Computed values

| Formula | Symmetry | Functional | Remark | Hole effective mass mh* harmonically averaged over directions [m_e] |
|---|---|---|---|---|
| SbTlF6 | R-3 | HSEsol | doubtful | 6.929 |
| C14H12Cl6Si2 | P-1, triclinic | rVV10 | doubtful: the cell isn't fully relaxed | 5.740 |